DFT results

According to r²SCAN ΔSCF on r²SCAN+rVV10 geometries, an N atom (bonded to 2 C and Si, and to Hf of the surface; one of 2 alike) of intact adsorbed SiMe2(NMe2)2 on amorphous HfO2 with 6.7 F per nm² (coverage 0.84 per nm²) (remark: not checked against measurements; one small patch, and a learned potential made the glass; the surface is metastable, as it has a lower form) has a core-level N 1s binding-energy shift (relative to N bonded to 2 C and Si in gaseous SiMe2(NMe2)2) of 1.58 eV, an initial-state part of the N 1s shift (relative to N bonded to 2 C and Si in gaseous SiMe2(NMe2)2) of 2.84 eV and a final-state (screening) part of the N 1s shift (relative to N bonded to 2 C and Si in gaseous SiMe2(NMe2)2) of -1.26 eV.

At the PBEsol ΔSCF on r²SCAN+rVV10 geometries level, an N atom (in H8NSi3; bonded to 3 Si) of reacted trisilylamine (split into FH8NSi3 (with F from the slab, with no bond to the surface) and H (on Si)) on F-terminated Si(100)-(2×1) (one F per dimer atom) (surface coverage 0.85 nm⁻²) (remark: not checked against measurements; other products may be lower) shows a core-level N 1s binding-energy shift (relative to N bonded to 3 Si in gaseous SiH3(NSi2H6)) of -0.23 eV.

At the r²SCAN ΔSCF on r²SCAN+rVV10 geometries level, an N atom (bonded to 2 C and Zr, and to Si of the surface; one of 3 alike) of intact adsorbed Zr(NMe2)4 on bare β-Si3N4(0001) (coverage 0.67 per nm²) (remark: not checked against measurements; the surface is metastable, as it has a lower form; partly dissociated, with a bond stretched by over 18%) shows a core-level N 1s binding-energy shift (relative to N bonded to 2 C and Zr in gaseous Zr(NMe2)4) of 1.79 eV, an initial-state part of the N 1s shift (relative to N bonded to 2 C and Zr in gaseous Zr(NMe2)4) of 2.74 eV and a final-state (screening) part of the N 1s shift (relative to N bonded to 2 C and Zr in gaseous Zr(NMe2)4) of -0.95 eV.

According to HSE06 ΔSCF, an N atom (bonded to 1 H at 1.01 Å and 3 Ga at 1.95 to 1.96 Å; bonded to the added H; 6.2 Å into the GaN from the interface at the N face (000-1) of GaN) at interstitial H (charge +1; 5.2 Å into the GaN from the interface at the N face (000-1) of GaN) in a stack of Si3N4/GaN (polar faces) (remark: atoms' shifts narrowly missed their lab check; one small model of the interface) has a core-level N 1s binding-energy shift (relative to the mean line inside the GaN without the defect) of 1.32 eV.

At the HSE06 ΔSCF on r²SCAN+rVV10 geometries level, an N atom (in C2H7Cl2HfN2; bonded to N, 2 C and Hf) of the adsorbed product of the step O-HfCl3* + Me2NNH2 → O-HfCl2(NHNMe2)* + HCl (earlier: HfCl4 binds at O-H and loses Cl as HCl) on α-cristobalite SiO2 (101) with silanol number αOH = 4.9 nm⁻² (single silanols) (surface coverage 0.61 nm⁻²) (remark: not checked against measurements; the product may have lower forms) shows a core-level N 1s binding-energy shift (relative to N bonded to N and 2 C in gaseous Me2NNH2) of 0.45 eV.

At the r²SCAN ΔSCF on r²SCAN+rVV10 geometries level, an N atom (in C6H18HfN3; bonded to 2 C and Hf; one of 3 alike) of the adsorbed product of the step S-H* + Hf(NMe2)4 → S-Hf(NMe2)3* + HNMe2 on Ge(100)-(2×1), with one SH and one H on each dimer, and every SH on the same side of the row (coverage 0.78 per nm²) (remark: not checked against measurements; the product may have lower forms) shows a core-level N 1s binding-energy shift (relative to N bonded to 2 C and Hf in gaseous Hf(NMe2)4) of -0.05 eV, an initial-state part of the N 1s shift (relative to N bonded to 2 C and Hf in gaseous Hf(NMe2)4) of 1.09 eV and a final-state (screening) part of the N 1s shift (relative to N bonded to 2 C and Hf in gaseous Hf(NMe2)4) of -1.14 eV.

At the r²SCAN ΔSCF on r²SCAN+rVV10 geometries level, an N atom (bonded to H, N and C; donating an H bond to O) of intact adsorbed benzotriazole on TiO2(101) (anatase, clean surface) (surface coverage 0.86 nm⁻²) (remark: not checked against measurements) shows a core-level N 1s binding-energy shift (relative to N bonded to H, C and N in gaseous benzotriazole) of -0.67 eV, an initial-state part of the N 1s shift (relative to N bonded to H, C and N in gaseous benzotriazole) of 0.69 eV and a final-state (screening) part of the N 1s shift (relative to N bonded to H, C and N in gaseous benzotriazole) of -1.36 eV.

According to r²SCAN ΔSCF, a defect pair of a lithium dopant on a gallium site and a silicon dopant on a gallium site (LiGa–SiGa) in gallium nitride GaN (charge -1, atom: N with 1 Si at 1.72 Å, 2 Ga at 1.93 Å and 1 Li at 2.13 Å, 1.7 Å from the defect) (remark: such values missed their lab check) has a core-level N 1s binding-energy shift (relative to the perfect crystal) of -0.77 eV, an initial-state part of the N 1s shift (relative to the perfect crystal) of -1.06 eV and a final-state (screening) part of the N 1s shift (relative to the perfect crystal) of 0.29 eV.